Q: What does DFT-r2SCAN give for monoclinic LaBiO$_{2}$S in No. 11?
A: The centre of the most intense infrared absorption band is 249 1/cm, the absolute infrared intensity of the most intense band is 1285 km/mol, the summed IR intensity ΣI_IR is 4933 km/mol and the maximum polar LO phonon wavenumber is 540 1/cm.

Q: What does r2SCAN+rVV10 and PBEsol give for CsGdHgSe3 in Cmcm?
A: The static ε$_{r}$ is 13.

Q: What does r2SCAN+U give for triclinic AgCr(PO$_{4}$)$_{2}$ in No. 2 (temperature: 300 K)?
A: The lattice thermal conductivity (κ$_{l}$) along [100] is 5.1 W m-1 K-1, the phonon thermal conductivity along b is 7.4 W m-1 K-1 and the lattice thermal conductivity along [001] is 4.9 W m-1 K-1.

Q: What does DFT-r2SCAN give for cubic YMgCu$_{4}$ in No. 216?
A: The intrinsic resistivity at 300 K is 13 μΩ-cm.